DFT results

Q: What does r2SCAN+rVV10 on rev-vdW-DF2 geometries give for an ordered monolayer of the alkyne C20H38 (R-C≡CH → RCC* + ½ H2, R = octadecyl) on bare W(110) (3.54 molecules per nm², 1 per cell) (remark: not checked against measurements)?
A: The average reaction energy per adsorbate (uncoated surface and gas as reference, negative = favourable) is -5.62 eV and the work function of the bare surface is 5.01 eV.

Q: What does r2SCAN+rVV10 give for a free-standing (111) film of 5 cation layers cut from polar orthorhombic (Pca21) ZrO2 (polar axis c, with 2 H2O taken up on each face per 46 Å² cell) (remark: not checked against measurements; it may have no barrier to the lower form; sensitive to the arrangement of H; only metastable; the k-mesh can miss a band edge)?
A: The ionization energy at the positive polar face is 5.87 eV, the ionization energy (IE) at the face with negative polarization charge is 7.15 eV, the EA of the positively polarized surface is 2.43 eV, the electron affinity χ of the negatively poled surface is 3.71 eV and the computed E_g (counting any surface states) is 3.4 eV.

Q: What does r2SCAN give for single hydrogen atom at an oxygen vacancy site in amorphous In-Sn-Zn oxide, cation ratio In:Sn:Zn = 3:1:2 (total charge -1, r(H–Sn) = 1.82 Å, r(H–In) = 2.24 Å, r(H···O) = 2.69 Å to the nearest O) (remark: a learned potential made the glass; this method's wavenumbers just missed their lab check)?
A: The highest H vibrational frequency in the harmonic approximation is 1454 cm^-1 and the net atomic charge of H from Bader analysis is -0.48 e.

Q: What does transition-state theory on rev-vdW-DF2//r2SCAN+rVV10 give for the reaction CH3(g) + H* → CH4(g) (abstraction by a radical) at a surface Al atom on AlN(0001) with adsorbed H (H-covered to 0.75 monolayer, 1.00 nm² periodic surface cell) (remark: r2SCAN+rVV10 missed its lab check on barriers)?
A: The log10 k (s⁻¹) for barrier crossing from the adsorbed state, 1100 °C is 11.4, the log10 k (s⁻¹) for barrier crossing from the adsorbed state, 1350 °C is 11.6 and the log10 k (s⁻¹) for barrier crossing from the adsorbed state, 1600 °C is 11.7.

Q: What does PBEsol on r2SCAN geometries give for Ge incorporated on the Mo sublattice (GeMo) in MoSi₂ (moly disilicide) (I4/mmm) (Δμ_i ≤ 0 and vacancy E_f ≥ 0 as the only bounds on the rich limits, no limits from other compounds) (remark: not checked against measurements; may not be converged with the cell's size)?
A: The solution energy of Ge under Mo-rich conditions, relative to bulk Ge is 5.51 eV and the solution energy of Ge under Si-rich conditions, relative to bulk Ge is 3.71 eV.

Task: estimate the r2SCAN result for a free-standing 1.89 nm thick (110) film of RhAl (Pm-3m) (9 atomic layers, 300 K, current along [001], by projection on atomic spheres).
Answer: ballistic conductance projected onto layer 1 from the top (Al + Rh), normalized to the total 18.1 %, ballistic conductance projected onto layer 2 from the top (Al + Rh), normalized to the total 11.0 %, ballistic conductance projected onto layer 3 from the top (Al + Rh), normalized to the total 8.9 %, ballistic conductance projected onto layer 4 from the top (Al + Rh), normalized to the total 7.9 % and ballistic conductance projected onto layer 5 from the top (Al + Rh), normalized to the total 8.1 %

Task: estimate the RPBE//rev-vdW-DF2 result for the reaction C2H4* → 2 CH2* on Al-terminated θ-CuAl2(001) (remark: the surface itself rearranges).
Answer: transition-state energy relative to the adsorbed reactant 1.80 eV and transition-state energy referenced to the vapour-phase reactant 1.12 eV

Task: estimate the r2SCAN+rVV10//rev-vdW-DF2 result for CoO (cobalt monoxide) (R3m) (remark: not checked against measurements; has imaginary modes; open d shells are described poorly without a U).
Answer: harmonic-phonon reaction free energy for formation from solid Co and O₂ gas (200 °C, 1 bar) -0.983 eV per atom, harmonic-phonon reaction free energy for formation from solid Co and O₂ gas (300 °C, 1 bar) -0.946 eV per atom and harmonic-phonon reaction free energy for formation from solid Co and O₂ gas (400 °C, 1 bar) -0.910 eV per atom

Task: estimate the PBEsol result for atomic Rh adsorbed on the Si-terminated (011) facet of RhSi (structure type MnP) (bulk-truncated surface, most stable termination) (remark: the same calculation in r2SCAN missed its lab check on pure metals' adatoms).
Answer: diffusion barrier E_m along [100] 1.63 eV, E_a of diffusion ∥ [100], formation energy included, stoichiometric crystal at 300 °C 3.03 eV, migration barrier across [100] 1.26 eV and activation energy Q for diffusion transverse to [100], formation plus migration, at exact stoichiometry and 300 °C 2.67 eV

Task: estimate the PBE0-D3(BJ)//ωB97X-D3(BJ) result for the gas-phase dissociative ionization e⁻ + ScMe2 → ScMe⁺ + CH3 + 2 e⁻ (remark: not checked against measurements).
Answer: thermodynamic threshold energy at 0 K 8.72 eV

Task: estimate the B2GP-PLYP-D3(BJ)//ωB97X-D3(BJ) result for the gas-phase dissociative ionization e⁻ + CoCl2(NCMe) → CoCl(NCMe)⁺ + Cl + 2 e⁻ (NCMe: acetonitrile) (remark: not checked against measurements).
Answer: thermodynamic threshold energy at 0 K 10.53 eV

Q: What does RPBE//rev-vdW-DF2 give for the reaction Al(Me-amd)(CH3)2* → Al(Me-amd)(CH3)* + CH3* on Cu(111) (Me-amd: N,N'-dimethylacetamidinate)?
A: The transition-state energy referenced to the vapour-phase reactant is 1.37 eV.

Task: estimate the r2SCAN + harmonic transition-state theory result for an O vacancy near the interface of amorphous Al2O3 on bixbyite In2O3(001) (1.2 Å into the amorphous Al2O3 from interface 1, total charge +2, reaction: H in the O vacancy + H on a nearby anion → the vacancy + H2) (remark: one path at one site in one model; the reactants have a lower arrangement; only H's modes are counted; no tunnelling; not checked against measurements).
Answer: hydrogen-to-deuterium isotope effect on the forward reaction rate at 125 °C 4.1 and hydrogen-to-deuterium isotope effect on the forward reaction rate at 400 °C 2.5

Q: What does PBE0-D3(BJ)//ωB97X-D3(BJ) give for the gas-phase dissociative electron attachment e⁻ + FeF2(CO)4 → FeF(CO)4 + F⁻ (remark: not checked against measurements; the double hybrid and the other functionals disagree; a ground state's spin is unsure)?
A: The thermodynamic threshold energy at 0 K is -0.13 eV.

Q: What does rev-vdW-DF2 give for the reaction AlH2(Cp)* → AlH2* + (Cp)* on Al-terminated γ-TiAl(110) (remark: this method puts whole depositions too far uphill; a bond is so stretched that an adsorbate may be little more than its pieces)?
A: The reaction energy for separately adsorbed reactants and products is 0.51 eV.

Task: estimate the a mean-field microkinetic model on r2SCAN+rVV10//rev-vdW-DF2 (worse than guessing on published processes) result for thermal ALD of molybdenum films on Mo(321) from Mo(C₆H₆)₂, with H₂O as the second reactant (doses: 10 Pa for 2 s then 100 Pa for 10 s, with 5 s purges) (remark: this model missed its lab check; every site acts as a step edge in the model; the precursor already loosens a ligand as it lands; the model has no sink for the precursor's carbon, so any that stays limits growth; saturation is unsure, as dense layers rebuild the surface; no growth of Mo, with solid MoO2 favoured; that may be false, as this functional puts deposition too far uphill; not yet steady).
Answer: net growth per cycle (GPC) of Mo at 200 °C 0.0084 atoms/nm²

Q: What does HSE06 (partly with r2SCAN force constants) + T-matrix and Boltzmann transport give for Zn incorporated on the Si sublattice (ZnSi) in 4H-carborundum (P6₃mc) (4H polytype, Si(h) site, q = -2, no phonon-carrier scattering, defect concentration 1×10²⁰ cm⁻³) (remark: the same calculation in r2SCAN missed its lab check on dopants that give free carriers; the defect's scattering is probably a little low; from a small supercell, whose images affect the defect strongly)?
A: The avg. phonon-defect scattering rate (ΔIFC only, f = 2 THz) is 0.040 ns⁻¹, the avg. phonon-defect scattering rate (ΔIFC only, f = 3 THz) is 0.21 ns⁻¹, the avg. phonon-defect scattering rate (ΔIFC only, f = 4 THz) is 0.76 ns⁻¹, the avg. phonon-defect scattering rate (ΔIFC only, f = 6 THz) is 10 ns⁻¹, the avg. phonon-defect scattering rate (ΔIFC only, f = 8 THz) is 110 ns⁻¹ and the avg. phonon-defect scattering rate (ΔIFC only, f = 12 THz) is 76 ns⁻¹.

Task: estimate the r2SCAN result for Be substituting for Ga at the Ga core of a 90° Shockley partial in GaAs (gallium(III) arsenide) (F-43m) (Burgers vector 1/6⟨112⟩, line along ⟨110⟩, glide plane (111), core structure: glide set, with the double-period reconstruction, one defect per 16.0 Å of line).
Answer: d_min(Be–X) in bulk, X = any neighboring atom, charge state -1 2.29 Å and Löwdin atomic charge on Be in the bulk (q = -1) 1.36 e

Q: What does r2SCAN on r2SCAN+rVV10 geometries give for a surface Hf atom (bonded to 5 F and O; 1.8 Å below the surface's top heavy atom) of amorphous HfO2 with 6.7 F per nm² (remark: one small patch, and a learned potential made the glass; the surface is metastable, as it has a lower form)?
A: The Hf Bader charge (ground state) is 2.73 e and the Bader charge on Hf in the core-hole state, including the charge of the hole is 2.93 e.

Q: What does HISS give for interstitial H near the interface of amorphous HfO2 on amorphous Al2O3 (0.8 Å into the amorphous Al2O3 from interface 2, bonded to 1 O at charge +1, bonded to 2 Hf at charge -1) (remark: one site in one model; not converged with the cell's size; its depth differs with its charge; the same calculation in HSE06 missed its lab check)?
A: The (+1/-1) charge transition level above the a-HfO₂ VBM is 3.88 eV.

Q: What does ωB97M-V without VV10//ωB97X-D3(BJ) give for gaseous Pt(C2H4)(CO)3 (name: tricarbonyl(ethylene)platinum)?
A: The μ is 2.07 D.

Task: estimate the LDA result for wurtzite GaN with Ca on 16.7% of the cation sites and Hf on 16.7% of the cation sites ((0001) film at +2% biaxial strain, one quasi-random Ga32Ca8Hf8N48 cell) (remark: not checked against measurements).
Answer: ε_⊥^S (static, E ⊥ c) 11.87 and static dielectric tensor component ε_33 at fixed strain 14.91

Task: estimate the PBEsol result for the band of the Si-As stretch of AsH2 bonded to Si (mixed with the motion of the slab's own bonds; one mode per cell) at the reacting site after the step AsH3(g) → AsH2* + H* (at the two atoms of one dimer (bare Si and bare Ge)) on clean 2×1-reconstructed Si(001) surface (A_cell = 2.4 nm²) (remark: not checked against measurements; the product may have lower forms; less sure, as it couples to atoms that were held).
Answer: infrared intensity I_⊥ (per cell, field perpendicular to the surface plane) 1.2 km/mol

Task: estimate the r2SCAN on HSE06 geometries result for W incorporated on the Ti sublattice (WTi) in rutile titania (charge +1, spin 1/2, about D2h symmetry, nucleus: Ti with 6 O at 1.94 to 2.00 Å, 3.6 Å from the atom with the most spin, mean of 4 alike) (remark: hardly checked against measurements for such a metal; in a test radical the isotropic part was over 25% off the all-electron value).
Answer: ⁴⁷Ti isotropic hyperfine coupling constant -4.29 MHz and anisotropic HFCC b(⁴⁷Ti) in A∥ = A_iso + 2b -0.58 MHz